Computed values

crystal, system, functional, remark, "minimum segregation energy over all sites, relative to a substitutional site in bulk Mo (negative if bound) [eV]"
Hf impurity at the bcc-Mo Σ13(510)[001] STGB, 0.76 nm² per solute atom, r2SCAN, this method missed its lab check, -1.05